Computed values

cubic lanthanum orthoferrite (space group No. 221) by PW91 → computed band gap 0.0 eV
ScTaC2 (space group No. 166), biaxially strained by -0.8% in the (0001) plane by DFT (PBEsol) → computed band gap 0.0 eV
scandium mononitride (space group No. 225) by rSCAN → computed band gap 0.2 eV [experiment: band gap 0.9 eV]
GeZrO3 (space group No. 87) by HSE06@PBE → computed band gap 3.0 eV